Simulation summary

PBEsol run on Ir2Co5 [R-3m, No. 166], (0001)-plane biaxial strain: +2.25%, cell clamped out of plane (remark: doubtful) finished: strain energy = 23.16 meV per atom
LDA run on BaYCuNiO5 [P4mm, No. 99] (remark: doubtful: it includes the strain energy of another functional's geometry) finished: formation energy per atom = -2.29 eV/atom